Calculated properties

Q: What does DFT-r2SCAN give for BaCaCu₂Si₂ (P3̄m1, #164)?
A: The real part of the dielectric function at 633 nm is -5.8 and the optical dielectric constant (imaginary part, 633 nm) is 10.

Task: estimate the DFT-r2SCAN result for ScNiPdZn (F4̄3m, #216).
Answer: occupation n_3d per Sc atom 2.0, normalized first moment of the occupied Sc 3d projected density of states about EF -2.57 eV, occupation n_3d per Ni atom 9.0, normalized first moment of the occupied Ni 3d projected density of states about EF -1.74 eV, occupation n_4d per Pd atom 9.4 and normalized first moment of the occupied Pd 4d projected density of states about EF -3.72 eV